Computed values

According to GLLB-SC, Cd₅PbS₆ (Cm) has a conduction-band effective mass of 0.33 mₑ.
At the HSE06 level, an ultrathin sheet of KGaSSe (remark: doubtful) shows a work function of 7.60 eV.
According to PBE+D3(BJ), LiBiI₄ (C2/m) has a G_H of 8.48 GPa, a Young's modulus (Voigt–Reuss–Hill average) of 21.38 GPa and a ν_H of 0.260.
At the r2SCAN level, Ga6SbBi5 (Pmm2) (+0.8% uniaxial strain along [100]) shows a longest Bi bond length in the first coordination shell of 2.756 Å and a mean transverse strain ε_trans of -0.222 %.
At the LDA level, PbTi₂SnO₆ (P4/mmm) (remark: doubtful) shows a conduction-band effective mass of 0.63 mₑ.
At the rev-vdW-DF2 level, Ti2SiTe6 (C2/m) (-1% biaxial strain in the (001) plane) shows a density of electronic states g(E) within roughly 0.2 eV on either side of the Fermi level of 0.432 states/eV per atom and an average in-plane normal stress (+ tensile, − compressive) of -0.999 GPa.
At the PBE level, Rb₃CrBr₆ (I4/mmm) shows a total magnetic moment per atom of 0.30 μB per atom.
At the PBE level, BaSrHfZrO₆ (Pmmm) shows an atomic volume of 14.6 Å³ per atom.
According to AM05, an ultrathin sheet of Hg₂CrO₄ (remark: doubtful: it relaxed to a cell whose proportions differ from the given one's by over 8%) has a VBM depth below vacuum of 6.73 eV.
At the r2SCAN+rVV10 level, Ca4InBi (P4mm) shows a density of electronic states g(E) within roughly 0.2 eV on either side of the Fermi level of 0.666 states/eV per atom.
According to PBEsol, BiSc₂F₉ (Cmmm) (keeping the YSc₂F₉ lattice) has a ⟨d_NN⟩ of 2.007 Å and an average distance from the Bi site to its 6 nearest neighbors of 2.179 Å.
According to PBEsol, an ultrathin sheet of MgCdBr₄ has a VBM depth below vacuum of 7.14 eV.